Computed values

CuY2Zn (Fm-3m, no. 225) was studied in DFT (PBEsol), where its density of states within about 0.4 eV of the Fermi level equals 0.833 states/eV per atom and its energy of mixing from YZn and YCu in the Pm-3m structure equals 17.69 meV/atom.
Within DFT (r2SCAN), NaLiCa6N2 (P-6m2) is found to have a density of states within about 0.4 eV of the Fermi level of 0.495 states/eV per atom.